Simulation summary

La3AgSiSe7 (P63), As substituting for Se (site 1 of 3), 1 in 28 by PBEsol → computed width of the largest electronic gap close to EF 1.342 eV, computed occupied-unoccupied gap 0.000 eV
BaSrSO (No. 119) by PBEsol → average high-frequency dielectric constant 4.662, direction-averaged n(0) 2.159
LaNiO3 (R-3c), Y substituting for La, 1 in 8 by PBEsol+DMFT → long-time d-shell moment in the paramagnet (maximum over sites) 0.639 Bohr magnetons, max. d-shell μ_inst 1.377 Bohr magnetons
CoGa5 (No. 140), neutral interstitial B atom, supercell of 24 atoms by r²SCAN → largest atomic shift in the host crystal 0.213 angstrom
HgSnBi2 (11-20) (No. 166), thickness t = 4.4 Å by r²SCAN → computed band gap 0.00 eV
YPdBC, (100) film, about 9 Å thick (on the ordered crystal's own axes) by HSE06 → computed band gap 0.00 eV
HfAs (001) (No. 63), thickness t = 10.9 Å by r2SCAN+SOC → E_vac − EF 3.11 eV
Rb2NaMnF6 (100) (No. 139), thickness t = 5.9 Å by HSE06 → total magnetic moment per atom 0.40 μ_B/atom
Ru3IrCu2Al6 (No. 123), neutral Al-site vacancy (next to 6 Al, 4 Cu and 4 Ir), 48-atom supercell, referenced to the pure elements by BEEF-vdW (remark: doubtful: it includes the strain energy of another functional's geometry) → formation energy E_f 1.27 eV
Ba2MnZn2As2O2 (No. 139), neutral Zn-site vacancy, supercell of 36 atoms by PBEsol → density of states N(E) averaged over approximately EF ± 0.4 eV 0.146 states/eV per atom, spin polarisation of the electronic states near the Fermi level 43.62 %, total magnetic moment per cell 18.4 Bohr magnetons, largest on-site spin moment 3.816 Bohr magnetons
TaNb3Ru4 (110) (No. 123), thickness t = 6.4 Å by r²SCAN → E_vac − EF 4.61 eV
HfZrTa4 (F-43m), Na substituting for Hf, 1 in 4 by r²SCAN → lattice parameter a 7.897 angstrom, ⟨dNN⟩ (dopant site, 16-fold coordination) 3.443 angstrom, relative variation of the volume per atom 2.430 %
NbCu2 (No. 191) by PET-MAD-S 1.6 (machine-learned potential) → atomic volume 13.6 Å^3/atom
Sc3GaO6 (No. 148), substitutional Cd on the Sc site, 1/12 substitution by PBEsol → energy of substitution 8.17 eV
anti-K2NiF4-type Ca4Bi2O, neutral Ca-site vacancy (10-fold site), 35-atom supercell, referenced to the pure elements by AM05 (remark: doubtful: it includes the strain energy of another functional's geometry) → formation energy E_f 3.55 eV
Ag2BiO4 (No. 88) by HSE06 → density of states N(E) averaged over approximately EF ± 0.4 eV 0.405 states/eV per atom
RbAgF2 (R-3m), (10-10) surface, 7.1 Å film by r²SCAN → electron affinity χ 2.90 eV
RbNaPb2As2 (P3m1), (11-20) surface, 6.4 Å film by HSE06 → computed band gap 0.72 eV
In4AlN2As3 (No. 8), substitutional Si on the In site (next to 4 As), 1/12 substitution by vdW-DF-cx → density of states N(E) averaged over approximately EF ± 0.4 eV 0.115 states/eV per atom
MgMoF6 (No. 12), substitutional S on the F site (site 1 of 2), 1/24 substitution by HSE06+D3(BJ) (remark: doubtful: it includes the strain energy of another functional's geometry) → energy of substitution 4.22 eV
Pb4S3Se (Pmmm), neutral Pb interstitial, 32-atom cell, from the pure elements by rVV10 → formation energy E_f 2.69 eV
KNaGe2As2, (11-20) film, about 8 Å thick, with Li for the outermost Na by LDA (remark: doubtful: the cells may differ in a second way, such as a distortion that only some of them made, so their differences needn't come from the stated change) → ionization potential 3.06 eV
AuAg4 (No. 139) by r2SCAN+SOC → density of states N(E) averaged over approximately EF ± 0.2 eV 0.240 states/eV per atom
BeGeSb2 (No. 122), substitutional Pb on the Ge site, 1/10 substitution by r²SCAN → lattice parameter a 5.895 angstrom, c lattice constant 11.86 angstrom, ⟨dNN⟩ (dopant site, 4-fold coordination) 2.854 angstrom, relative variation of the volume per atom 1.510 %